Computed values

formula, system, method, remark, interaction energy (0.8 Å apart) [eV], interaction energy (0.9 Å apart) [eV], interaction energy (1 Å apart) [eV]
free pair of neutral yttrium and thallium atoms, "lowest electronic state found, relative to the separate atoms", scalar-relativistic ωB97M-V, not checked against measurements, 715.0, 439.3, 277.4